Simulation summary

We ran ωB97X-D3(BJ) on the transition state of the gas-phase protolysis MoCl5 + HBr → MoBrCl4 + HCl (doublet path) and found that its r_H–Cl (forming bond) is 1.63 Å and its Mayer bond order of the forming H-Cl bond is 0.37.